We ran r²SCAN+rVV10 on the (01-18) surface plane of rhombohedral ordered Mg0.25Cd0.75CO3 (R-3) and found that its surface energy is 0.7 J/m².
When the (21-31) surface plane of rhombohedral SnTi3Nd4O14 (R-3m) is calculated with r²SCAN, the surface energy is 1.2 J/m².
We ran r²SCAN on the (331) surface plane of cubic InMnPd2 (Fm-3m) and found that its surface energy is 1.3 J/m².
We ran r²SCAN on the (11-23) surface plane of rhombohedral IrNi3La2 (R-3m) (no spin) and found that its surface energy is 1.2 J/m².
When the (11-20) surface plane of hexagonal VTlCl3 (P6_3/mmc) is calculated with r²SCAN+rVV10, the surface energy is 0.2 J/m².
We ran r²SCAN on the (010) surface plane of orthorhombic BeMgO2 (Pna2_1) and found that its surface energy is 1.3 J/m².
When the (110) surface plane of aluminium arsenide is calculated with r²SCAN, the surface energy is 0.9 J/m².
We ran r²SCAN+U on the (10-1) surface of Ba8Ca8Mo7SeF56 (P1) and found that its surface energy is 0.5 J/m².